crystal, symmetry, case, functional, remark, result
VNiSi, Pnma, "(100) surface, 14.8 Å film", HSE06 hybrid DFT, -, DOS within ~0.2 eV of EF 0.569 states/eV per atom
Pd₂Si₅GeP₄, P1, -, r2SCAN meta-GGA, -, calculated density 4.359 g/cm^3; average distance from each atom to its closest neighbor 2.303 Å; a 4.887 Å; unit-cell edge length b 5.575 Å; lattice constant c 8.119 Å; Si–neighbour distance averaged over the 4 closest atoms 2.352 Å
Ba₃CaF₈, I4/mmm, "neutral Ca-on-Ba antisite (Ca_Ba) (site 2 of 2), 24-atom supercell, referenced to the pure elements", WC, -, E_form 0.33 eV
EuAl₂Ge₂, P3̄m1, "(112̄0) facet, 4.2 Å thick", HSE06 hybrid DFT, -, magnetic moment 1.40 Bohr magnetons per atom
Ag₂CuAl₂, R3m, "neutral Ag-on-Cu antisite (Ag_Cu), 35 atoms/cell", r2SCAN meta-GGA, -, DOS within ~0.4 eV of EF 0.276 states/eV per atom
SrMgPdSi₂, I4̄m2, "Pt substituting for Pd (Pt_Pd), 1/5 substitution", HSE06 hybrid DFT, doubtful: it includes the strain energy of another functional's geometry, substitutional energy -0.41 eV
KGaH, Cm, -, r2SCAN meta-GGA, -, a 19.17 Å; unit-cell edge length b 14.08 Å; lattice constant c 13.92 Å
Ba2CN2I2, C2/m, "(010) surface, 7.1 Å film", vdW-DF2, -, electron affinity χ 2.53 eV
Rb₂KCu₃P₂, R3̄m, -, GGA-PBEsol, -, second-order elastic constant C33 54.03 GPa; second-order elastic constant C44 11.69 GPa; maximum phonon frequency at Γ (simulation cell) 369.0 cm^-1; ν (Hill average) 0.345; polycrystalline P-wave velocity 3.188 km/s; transverse elastic wave velocity in the polycrystal 1.552 km/s
CaLaAuZn, F4̄3m, "Cu substituting for Au (Cu_Au), 1/8 substitution", r2SCAN meta-GGA, -, DOS within ~0.4 eV of EF 0.653 states/eV per atom
Pd₄Au₄Bi, I4/mmm, -, GGA-PBEsol, -, volume 16.7 Å³/atom
Na₂CrO₄, I4̄2m, "(100) facet, 13.8 Å thick", r2SCAN+rVV10, -, ionization potential 6.86 eV
Ca2MnO3, P-3m1, "Bi substituting for Mn, 1 in 4", GGA-PBEsol, doubtful, total spin moment per cell 14 Bohr magnetons
Ca₂AgIn, -, "(100) slab, approximately 10 Å thick, {110} in cubic notation, with barium replacing the outermost calcium", AM05, -, workfunction 1.48 eV
PdPtAuZn, I4/mmm, -, GGA-PBEsol, -, volume 14.8 Å³/atom
CdAs₂, P4₁2₁2, "neutral interstitial H (Hᵢ), 24-atom supercell, As-rich conditions", r2SCAN meta-GGA, doubtful, E_form 1.36 eV
Cd₆SSeTe₄, P3m1, "neutral Se-on-Te antisite (Se_Te) (site 1 of 4), 36 atoms/cell", r2SCAN meta-GGA, -, average outward displacement of the defect's nearest neighbors -0.139 Å; maximum atomic displacement in the host lattice 0.142 Å
PtCu₆, R3̄, "neutral Cu vacancy (V_Cu), 28 atoms/cell", GGA-PBEsol, -, DOS within ~0.4 eV of EF 0.332 states/eV per atom
Ta2MoSi2C5, P3m1, "neutral C-on-Mo antisite, 40-atom cell", r2SCAN meta-GGA, -, DOS within ~0.4 eV of EF 0.347 states/eV per atom
PdAu2Ag5, Pbam, "neutral Pd-on-Au antisite, 32-atom cell, from the pure elements", WC, doubtful: it includes the strain energy of another functional's geometry, E_form 0.06 eV
In3Al2P3Sb2, Cm, "(010) surface, 6.3 Å film", vdW-DF2, doubtful: it includes the strain energy of another functional's geometry, E_surf 0.53 J m⁻²
Sn2HgBi2, P4/mbm, -, vdW-DF-cx, without LO-TO splitting, ω_max(Γ) 112 cm^-1
GeSi3C3Sn, Amm2, "B substituting for C (4-fold site), 1 in 12", r2SCAN+D3(BJ)-ATM, -, DOS within ~0.4 eV of EF 0.060 states/eV per atom
ZrS, P4/nmm, -, SCAN+rVV10, -, DOS within ~0.4 eV of EF 0.590 states/eV per atom